DFT results

Crystal & Case & Method & Remark & Thermochemical threshold at 0 K [eV] \\
\hline
e + AlH(OH)$_{2}$ → OH + AlH(OH)+ + 2e (dissociative ionization, gas phase) & - & PBE0-D3(BJ)//ωB97X-D3(BJ) & not checked against measurements & 12.49 \\
gas-phase ion-pair formation e⁻ + TiCpMe2 → TiCpMe⁺ + CH3⁻ + e⁻ & - & PBE0-D3(BJ)//ωB97X-D3(BJ) & not checked against measurements & 8.66 \\
the gas-phase dissociative electron attachment e⁻ + AuCl(PF3) → AuCl + PF3⁻ & - & ωB97M-V//ωB97X-D3(BJ) & not checked against measurements & 2.55 \\
gas-phase dissociative ionization e⁻ + BMeF → BF⁺ + CH3 + 2 e⁻ & - & B2GP-PLYP-D3(BJ)//ωB97X-D3(BJ) & not checked against measurements & 13.05 \\
e + C$_{3}$H$_{8}$ → CH$_{3}$ + C$_{2}$H$_{5}$+ + 2e (dissociative ionization, gas phase) & parent molecule: propane & ωB97M-V//ωB97X-D3(BJ) & - & 11.76 \\
gas-phase dissociative electron attachment e⁻ + PtCp(OH) → Pt(OH) + Cp⁻ & - & r2SCAN-D4//ωB97X-D3(BJ) & not checked against measurements & 1.73 \\
gas-phase dissociative ionization e⁻ + SnCl2(OtBu) → SnCl(OtBu) + Cl⁺ + 2 e⁻ & - & r2SCAN-D4//ωB97X-D3(BJ) & not checked against measurements & 15.09 \\
Br⁻ formation from gaseous BBr$_{2}$I by electron-induced ion-pair dissociation, leaving BBrI⁺ & - & r2SCAN-D4//ωB97X-D3(BJ) & not checked against measurements & 7.82 \\
electron-impact cleavage of gaseous [InI$_{3}$]2 into the monomer cation InI$_{3}$⁺, a neutral InI$_{3}$ monomer and 2 outgoing electrons & - & ωB97M-V//ωB97X-D3(BJ) & not checked against measurements & 10.28 \\
Cl⁻ formation from gaseous TaCl$_{4}$(OCH$_{2}$CF$_{3}$) by electron-induced ion-pair dissociation, leaving TaCl$_{3}$(OCH$_{2}$CF$_{3}$)⁺ & - & PBE0-D3(BJ)//ωB97X-D3(BJ) & not checked against measurements & 7.01 \\
Cl⁻ formation from gaseous GeCl$_{2}$ by electron-induced ion-pair dissociation, leaving GeCl⁺ & - & PBE0-D3(BJ)//ωB97X-D3(BJ) & not checked against measurements & 7.97 \\
dissociative electron ionisation of an isolated SiH$_{3}$I molecule into SiH$_{3}$⁺, atomic iodine and 2 outgoing electrons & - & PBE0-D3(BJ)//ωB97X-D3(BJ) & not checked against measurements & 11.33 \\
gas-phase dissociative ionization e⁻ + Zn(OtBu) → Zn⁺ + OtBu + 2 e⁻ & - & B2GP-PLYP-D3(BJ)//ωB97X-D3(BJ) & not checked against measurements & 10.65 \\
gas-phase dissociative electron attachment e⁻ + MoCl3(OEt) → MoCl3 + OEt⁻ & - & ωB97M-V//ωB97X-D3(BJ) & not checked against measurements & 1.65 \\
the gas-phase dissociative electron attachment e⁻ + AlMe2(SiH3) → AlMe(SiH3)⁻ + CH3 & - & ωB97M-V//ωB97X-D3(BJ) & not checked against measurements & 2.11 \\
reaction SiF$_{3}$(OCH$_{2}$CF$_{3}$)(g) + e⁻ → SiF$_{2}$(OCH$_{2}$CF$_{3}$)⁺(g, rearranged) + F⁻(g) + e⁻ & - & ωB97M-V//ωB97X-D3(BJ) & not checked against measurements & 10.13 \\